Computed values

## Sn₄Ge₈Se₃STe₈ [P3m1, #156]
PET-MAD-S 1.6 (machine-learned potential) results
G_VRH: 20.45 GPa
modulus of elasticity (Hill average): 49.46 GPa
elastic modulus C11: 74.47 GPa
elastic modulus C12: 16.67 GPa
elastic modulus C13: 20.18 GPa
elastic modulus C33: 25.53 GPa